Calculated properties

O interstitial in a TiN(001)/monoclinic HfO2(010)/TiN(001) stack containing 3.7 additional O per nm², 2.0 Å from the electrode's outer plane at interface 2, 9.4×10¹³ per cm²; r2SCAN meta-GGA (remark: one site in one model; not checked against measurements); defect formation energy at the electrode Fermi level, referenced to O2 molecules: -2.36 eV